First-principles data

Al$_2$SrSiO$_3$N$_2$ (space group P2$_1$2$_1$2$_1$) was studied in DFT-HSE06, where its calculated band gap E$_g$ equals 5.3 eV.